Compound  Symmetry  Method  Result
orthorhombic bismuth orthovanadate  -  RS-DDH+SOC  theoretical band gap 3.71 eV
triclinic Ba₃SrN₄Br₂  P1, triclinic  HSE06  density of states within about 0.2 eV of the Fermi level 0.140 states/eV per atom